Compound & Symmetry & Theory & Remark & Density of states within about 0.4 eV of the Fermi energy [states/eV per atom] \\
\hline
In2NSb & P3m1, trigonal & LDA & doubtful & 0.383 \\
Pt3AuAl8 & Pm-3m, cubic & OFR2 & - & 0.371 \\